Formula	System	Theory	Remark	Result
initially bare Ru(0001), after adsorbing 7.9 Cl per nm²	reaction HCl(g) → Cl(surface) + 1/2 H2(g), 0.76 nm² cell	rev-vdW-DF2//r2SCAN+rVV10	r2SCAN+rVV10 missed its lab check	mean ΔE$_{rxn}$ from zero up to this coverage -1.37 eV
isolated neutral Cr–Re atom pair	lowest-lying state found, rV(r)/(Z_1Z_2) in atomic units	scalar-relativistic r2SCAN	not checked against measurements; lacks spin-orbit coupling, which matters here	interatomic screening function at 1.6 Å separation 0.000108; interatomic screening function at 1.8 Å separation -5.59e-05; interatomic screening function at 2 Å separation -0.000114
N$_{2}$H$_{4}$ on H-terminated Si$_{0.5}$Ge$_{0.5}$(100)-(2×1), with one H per dimer atom	molecular adsorption, coverage 0.82 nm⁻²	RPBE-D3//r2SCAN+rVV10	not checked against measurements; one random arrangement of the alloy	E$_{ad}$ (negative values indicate attraction to the surface) -0.29 eV
clean C54-TiSi$_{2}$(001)	tetrakis(dimethylamido)hafnium adsorbed on a full inhibitor layer of butanal (bound by butanal → C4H7O* + H*; 3.8 per nm²), 1.57 nm² supercell	transition-state theory on rev-vdW-DF2//r2SCAN+rVV10	not checked against measurements; the inhibitors move aside, over an unknown barrier; the slab has a lower form; with estimated vibrations	Arrhenius activation energy of molecular desorption at 250 °C 0.77 eV; log10[k$_{des}$,mol (s⁻¹)] at 150 °C 9.9; log10[k$_{des}$,mol (s⁻¹)] at 250 °C 11.7; log10[k$_{des}$,mol (s⁻¹)] at 350 °C 12.9
reaction 2 Ni(Me-amd)2(g) + 1/2 Si2H6(g) → Ni2Si(s) + 4 CH3CHNCH3(g) + 4 HCN(g) + 7/2 H2(g)	Me-amd: N,N'-dimethylacetamidinate	rev-vdW-DF2	this method missed its lab check, putting depositions too far uphill	ΔE$_{rxn}$ (electronic) 3.91 eV; reaction free energy at 200 °C with each gas at 1 bar -3.25 eV; reaction free energy at 300 °C with each gas at 1 bar -4.53 eV; reaction free energy at 400 °C with each gas at 1 bar -5.81 eV
interstitial O in amorphous Ga2O3	at a site where it rests at charge 0 as a peroxide ion, with O bonded to Ga at 1.88 Å, Ga at 2.15 Å, and O bonded to Ga at 1.98 Å, Ga at 2.08 Å	DD-PBE0	a learned potential made the glass; not checked against measurements, and a related check on crystals missed; a single hole may be bound too weakly; one site in one model	(0/-) charge transition level below the CBM 1.98 eV; (-/2-) charge transition level below the CBM 2.71 eV; (0/-) charge transition level above the VBM 2.76 eV; (-/2-) charge transition level above the VBM 2.02 eV
perovskite SrTiO$_{3}$ with 1 Ga and 1 Ta both substituting for Ti per 8 formula units	lowest arrangement found, stress-free, space group R3, pseudocubic axes a ≤ b ≤ c	DFT-PBEsol	not checked against measurements	unit cell parameter a 3.904 Å; lattice parameter b 3.904 Å; cell length c 3.904 Å; V/Z 59.49 Å^3; average cation–anion–cation bond angle between linked octahedra 169.0 deg; max(abs(α − 90°), abs(β − 90°), abs(γ − 90°)) 0.1 deg
reaction Ir(CH2CHCH2)3(g) + 3/2 H2(g) → Ir(s) + 9/2 C2H4(g)	-	RPBE//rev-vdW-DF2	this method missed its lab check, putting depositions too far uphill	ΔE$_{rxn}$ (electronic) -0.84 eV; reaction free energy at 200 °C with each gas at 1 bar -2.62 eV; reaction free energy at 300 °C with each gas at 1 bar -3.00 eV; reaction free energy at 400 °C with each gas at 1 bar -3.38 eV